First-principles data

Within PBE, orthorhombic GeNi2SiTi2 (Pmn21) is found to have a mean Si–neighbor distance (9 nearest neighbors) of 2.493 Å.
Within r²SCAN, monoclinic NiPd3Pt2Si3 (Pm) is found to have a mean Si–neighbor distance (9 nearest neighbors) of 2.523 Å.